First-principles data

r²SCAN+rVV10 gives neutral H$_\text{i}$ in Al$_6$NbTi in C2/m (24-atom host supercell, chemical potentials taken from the elemental phases) a formation energy of 0.18 eV.